DFT results

With TM, we obtain for Y2C3 in I-43d (+0.8% uniaxial strain along [001]) a computed band gap of 0.00 eV. In the lab, unstrained Y2C3 (Pu2C3 type, I-43d) shows a band gap of 0 eV (a metal, no gap). With B3PW91, we obtain for BiCd2O6Sb in R-3, No. 148 a computed band gap of 3.75 eV.